Simulation summary

- PrNi2Pt3 (space group P6/mmm): r²SCAN bulk modulus 175 GPa
- orthorhombic cadmium metavanadate (CdV₂O₆) (space group Pnma): r²SCAN bulk modulus 97 GPa
- Nd2Ir2O7 (space group Fd-3m): r²SCAN bulk modulus 201 GPa
- monoclinic Ag₂TeSe (space group Cm): r2SCAN+rVV10 bulk modulus 50 GPa
- hexagonal Ag₅Al (space group P6̄2m): r²SCAN bulk modulus 108 GPa
- hexagonal MoCoP₂ (space group P6₃/mmc): PBEsol bulk modulus 233 GPa
- tetragonal La₂AlSb₄ (space group P4̄m2): r2SCAN+rVV10 bulk modulus 60 GPa
- orthorhombic TiCu₃Zn (space group Cmcm): r²SCAN bulk modulus 148 GPa
- K2Ni2C12O12·2H2O (space group P21/c): r²SCAN bulk modulus 60 GPa
- monoclinic CoCr₂Se₄ (space group C2/m): r2SCAN+rVV10 bulk modulus 71 GPa
- cubic GdPt₃ (space group Pm3̄m): r²SCAN bulk modulus 181 GPa
- trigonal Ti₃CN₂ (space group P3̄m1): r²SCAN bulk modulus 285 GPa
- cubic TiNb₃C₃ (space group Pm3̄m): r²SCAN bulk modulus 266 GPa
- tetragonal Ti₄GeSb₂ (space group I4/mcm): r²SCAN bulk modulus 91 GPa
- chalcopyrite Ga₂SbAs: r2SCAN+rVV10 bulk modulus 64 GPa
- Pt5Be4Cd (space group P4/mmm): LDA bulk modulus 229 GPa
- ScRhO3 (space group P21/c): r²SCAN bulk modulus 215 GPa
- monoclinic Pr₂Tb₃Si₄ (space group P2₁/c): r²SCAN bulk modulus 76 GPa
- orthorhombic Hf₂TaC₃ (space group Pnma): r²SCAN bulk modulus 278 GPa
- monoclinic Ca₅MgO₆ (space group C2/m): r²SCAN bulk modulus 122 GPa
- cubic Laves phase HfCr₂: PBEsol bulk modulus 205 GPa
- double perovskite Ca₂NiOsO₆: r²SCAN bulk modulus 160 GPa
- Sr2Pd10H (space group Cmm2): r²SCAN bulk modulus 117 GPa
- orthorhombic Cu₃NbTe₂Se₂ (space group Cmm2): r2SCAN+rVV10 bulk modulus 40 GPa